Calculated properties

- InGaPSb (Cm): HISS+SOC calculated widest gap near the Fermi level 0.683 eV, calculated gap between filled and empty levels 0.683 eV
- ordered Ta0.75Nb0.25N(100) surface (Imm2), 7.3 Å thick film: GGA-PBEsol surface energy 3.4 J/m2
- U3Pd2PtIn3 (P-6): optB88-vdW calculated band gap 0.0 eV
- Ti2CuAl3 (P3m1): GGA-PBEsol density of states within about 0.4 eV of the Fermi level 0.709 states/eV per atom
- dimagnesium tricarbide (P2_1/c), substitutional chlorine impurity at the carbon site (Cl(C)) (2-fold site), substituted fraction x = 1/18: optB88-vdW net spin moment of the cell 1 μB, largest spin moment on one atom 0.247 μB
- Rh2Sb (Pnma), (100) surface, 11.4 Å film: r2SCAN+D3(BJ)-ATM work function 4.4 eV
- LaNi2Ga5 (Immm): r2SCAN meta-GGA elastic Debye temperature 353.0 K
- Ca2MgPd4Sb3 (P-4m2), neutral antisite calcium on the antimony sublattice (Ca(Sb)) (5-fold site), 30-atom host supercell: HSE06 hybrid DFT density of states within about 0.4 eV of the Fermi level 0.314 states/eV per atom